Computed values

SevenNet-l3i5 (machine-learned potential) gives ScAlN₂ in P4/mmm an elastic stiffness c44 of 169.2 GPa, a Poisson's ratio from the Hill-averaged bulk and shear moduli of 0.237, a longitudinal acoustic velocity (polycrystalline average) of 9.969 km s⁻¹, a S-wave velocity of the polycrystalline material of 5.854 km s⁻¹ and an elastic Debye temperature θD of 890.9 K.